First-principles data

At the mBEEF level, RuRh3(111) surface [Pm-3m] (film 8.7 angstroms in thickness) shows a workfunction of 5.10 eV.
According to LDA, Ga incorporated on the Zn sublattice in Sr4Zn2AlSi5 [P-6m2] (1 out of 6) (remark: doubtful: it includes the strain energy of another functional's geometry) has a substitution energy E_sub of -0.64 eV.
According to PBEsol, Fe incorporated on the Mn sublattice in MgMnPt2 [P4/mmm] (1 out of 8) (remark: not the ground state) has a density of electronic states g(E) within roughly 0.4 eV on either side of the Fermi level of 0.404 states/eV per atom, a spin polarization around the Fermi energy of -14.15 %, a net spin magnetisation per cell of 35.58 Bohr magnetons and a largest local magnetic moment (spin contribution) of 3.950 Bohr magnetons.
According to PBEsol, Bi incorporated on the Sn sublattice in La9AlSn2 [P4/mmm] (1 out of 4) has a density of electronic states g(E) within roughly 0.4 eV on either side of the Fermi level of 1.184 states/eV per atom.
At the r2SCAN level, a sheet of U2O4BrCl shows a net magnetization of 0.25 μB/atom.
At the optB86b-vdW level, ordered ScAs0.5Sb0.5 [P4/mmm] shows a density of electronic states g(E) within roughly 0.2 eV on either side of the Fermi level of 0.143 states/eV per atom.
According to SevenNet-0 (machine-learned potential), Hf2Mn3Ge(10-10) surface [P6_3/mmc] (film 4.3 angstroms in thickness) has a surface energy of 2.16 J m⁻².
At the r2SCAN+D3(BJ) level, Pt3ZrTeSe7 [P3m1] (remark: doubtful: the average over energy may be far from the value at the Fermi level itself, and can even change the other way) shows a density of electronic states g(E) within roughly 0.4 eV on either side of the Fermi level of 0.214 states/eV per atom.